First-principles data

ZnO, complex formed by Al on the Zn site and Ag on the Zn site, charge +1, spin 1/2, about C1 symmetry, nucleus: Zn with 4 O at 1.96 to 1.99 Å, 3.36 Å from the atom with the most spin | HSE | ⁶⁷Zn electric quadrupole coupling e²qQ/h 7.90 MHz | nuclear quadrupole coupling asymmetry η 0.35 | local spin population from Voronoi analysis 0.003 electrons | atomic s spin population ρs (PAW sphere) -0.002 electrons | atomic p spin population ρp (PAW sphere) -0.001 electrons | integrated d spin density inside the atomic PAW sphere 0.006 electrons